hybrid DFT (HSE06) predicts that an interstitial H atom adjacent to an interstitial H atom (H_i–H_i) in monoclinic ZrO2 (charge -1, spin 1/2, about C1 symmetry, nucleus: Zr with 7 O at 2.11 to 2.29 Å and 1 H at 2.40 Å, with the most spin) (remark: hardly checked against measurements for such a metal; this charge is never the stable one; much of the isotropic part may be the PAW potential's error; the isotropic part is numerically unsure by about 3 MHz; the orbital term is left out, and may be large; the isotropic part lacks core polarization) has a principal ⁹¹Zr hyperfine value (smallest in size) of 45.6 MHz, a principal ⁹¹Zr hyperfine value (middle in size) of 69.2 MHz and a principal ⁹¹Zr hyperfine value (largest in size) of 86.3 MHz.